Computed values

r²SCAN gives Mg3HfZr3 in P63/m an imaginary part of the interband dielectric function at 3 eV of 16 and an imaginary part of the interband dielectric function at 5 eV of 4.9.
r²SCAN predicts that Hf6CoSi2 in P-62m has an imaginary part of the interband dielectric function at 0.5 eV of 66, an imaginary part of the interband dielectric function at 0.75 eV of 35, an imaginary part of the interband dielectric function at 1 eV of 27, an imaginary part of the interband dielectric function at 1.25 eV of 22, an imaginary part of the interband dielectric function at 1.5 eV of 25 and an imaginary part of the interband dielectric function at 2 eV of 20.
r²SCAN gives Hf2AgZn6 in P6/mmm an imaginary part of the interband dielectric function at 0.5 eV of 60, an imaginary part of the interband dielectric function at 0.75 eV of 45, an imaginary part of the interband dielectric function at 1 eV of 29, an imaginary part of the interband dielectric function at 1.25 eV of 20, an imaginary part of the interband dielectric function at 1.5 eV of 19 and an imaginary part of the interband dielectric function at 2 eV of 20.
r²SCAN predicts that BaSr2CaPt in P4/mmm has an imaginary part of the interband dielectric function at 3 eV of 4.3 and an imaginary part of the interband dielectric function at 5 eV of 2.4.
r2SCAN+rVV10 gives Y4SnBi3 in Pm-3m an imaginary part of the interband dielectric function at 0.5 eV of 25, an imaginary part of the interband dielectric function at 0.75 eV of 25, an imaginary part of the interband dielectric function at 1 eV of 13, an imaginary part of the interband dielectric function at 1.25 eV of 11, an imaginary part of the interband dielectric function at 1.5 eV of 11 and an imaginary part of the interband dielectric function at 2 eV of 9.2.
r²SCAN predicts that MgZr6Sb2 in P-62m has an imaginary part of the interband dielectric function at 0.5 eV of 32, an imaginary part of the interband dielectric function at 0.75 eV of 26, an imaginary part of the interband dielectric function at 1 eV of 33, an imaginary part of the interband dielectric function at 1.25 eV of 32, an imaginary part of the interband dielectric function at 1.5 eV of 29 and an imaginary part of the interband dielectric function at 2 eV of 19.
r²SCAN gives Mg6RhPd2 in P-3m1 an imaginary part of the interband dielectric function at 0.5 eV of 101, an imaginary part of the interband dielectric function at 0.75 eV of 58, an imaginary part of the interband dielectric function at 1 eV of 32, an imaginary part of the interband dielectric function at 1.25 eV of 17, an imaginary part of the interband dielectric function at 1.5 eV of 13 and an imaginary part of the interband dielectric function at 2 eV of 12.
r²SCAN gives NbFe in Pm-3m an imaginary part of the interband dielectric function at 3 eV of 23 and an imaginary part of the interband dielectric function at 5 eV of 14.
r2SCAN+U predicts that Li2Fe3PtO8 in R-3m has an imaginary part of the interband dielectric function at 3 eV of 2.0 and an imaginary part of the interband dielectric function at 5 eV of 6.8.
r²SCAN predicts that CaPdIn2 in Cmcm has an imaginary part of the interband dielectric function at 3 eV of 12 and an imaginary part of the interband dielectric function at 5 eV of 4.4.
r²SCAN gives Ir2Al3 in P-3m1 an imaginary part of the interband dielectric function at 3 eV of 8.0 and an imaginary part of the interband dielectric function at 5 eV of 6.8.
r2SCAN+rVV10 gives Ti3NbSe8 in R-3m an imaginary part of the interband dielectric function at 0.5 eV of 13, an imaginary part of the interband dielectric function at 0.75 eV of 9.5, an imaginary part of the interband dielectric function at 1 eV of 12, an imaginary part of the interband dielectric function at 1.25 eV of 15, an imaginary part of the interband dielectric function at 1.5 eV of 16 and an imaginary part of the interband dielectric function at 2 eV of 5.9.